| Compound | Symmetry | Case | Functional | Remark | Result |
|---|---|---|---|---|---|
| Fe2CoPt2Ir3 | No. 25 | -2% (010) biaxial strain | DFT-PBEsol | - | V/N 13.0 Å3/atom |
| ordered AlP0.5As0.25Sb0.25 | No. 160 | - | MACE-MPA-0+D3(BJ) (machine-learned potential) | - | elastic stiffness constant C44 31.78 GPa; polycrystalline Poisson's ratio ν (Hill average) 0.324; HV (empirical estimate) 5.196 GPa; polycrystalline longitudinal elastic wave velocity vl 6.262 km s⁻¹; polycrystalline transverse sound velocity 3.193 km s⁻¹; elastic-constant Debye temperature TD 377.0 K |
| La3ScO6 | R3 | - | DFT-PBEsol | - | formation energy per atom -3.43 eV per atom |
| ordered In0.5Sc0.5N | No. 156 | P3m1 chemical order, 12% hetero-pairs | DFT-r2SCAN | - | formation energy per atom -1.02 eV per atom |
| Mg2TlGa | No. 216 | - | DFT-PBE | - | V/N 23.4 Å3/atom |
| LuYSc2O6 | P4/mmm | - | DFT-PBE | doubtful | directionally averaged hole effective mass (harmonic mean) 0.949 m₀ |
| NbSSe | R3m | - | DFT-PBEsol | - | density of electronic states g(E) within roughly 0.2 eV on either side of the Fermi level 0.884 states/eV per atom; mean carrier speed at the Fermi energy 2.333 10⁵ m/s |
| ordered Sn1.5Ge1.5N4 | No. 174 | uniaxial [1-100] strain of +1% | PET-OMAD-S+D3(BJ) (machine-learned potential) | - | energy relative to the unstrained structure 0.427 meV/atom; applied uniaxial stress (σ > 0 for tension) 1.055 GPa |